We ran r2SCAN on the oxygen vacancy near the interface between Al2O3 and As-terminated GaAs(001) (a-Al2O3, 4.0 Å from interface 1 = upper As-terminated GaAs(001) surface in contact with Al2O3, 3×Al coordination) (remark: one site in one model; shallow levels aren't counted) and found that its equilibrium defect charge state across the full band gap of GaAs is 0.00 e.